Computed values

r²SCAN run on 312 MAX phase Hf3SnC2 finished: shear modulus = 119 GPa, Young's modulus of elasticity = 290 GPa
GGA-PBEsol run on cubic Mg2VRh4Al (No. 227) finished: shear modulus = 91 GPa, Young's modulus of elasticity = 235 GPa
DFT-LDA run on hexagonal La3RuIr2In3 (No. 189) finished: shear modulus = 30 GPa, Young's modulus of elasticity = 83 GPa
r²SCAN run on hexagonal Zr2Nb2Mn3Fe3Si2 (No. 187) finished: shear modulus = 100 GPa, Young's modulus of elasticity = 242 GPa
r²SCAN run on orthorhombic NaBaH3 (No. 62) finished: shear modulus = 14 GPa, Young's modulus of elasticity = 33 GPa
r²SCAN run on triclinic Cs4Co2W2N7 (No. 2) finished: shear modulus = 14 GPa, Young's modulus of elasticity = 37 GPa
r²SCAN run on triclinic Rb4Nb4SbO6(B2O5)3(BO3) (No. 1) finished: shear modulus = 21 GPa, Young's modulus of elasticity = 52 GPa
r²SCAN run on orthorhombic Na3Cd2SbO6 (No. 70) finished: shear modulus = 52 GPa, Young's modulus of elasticity = 132 GPa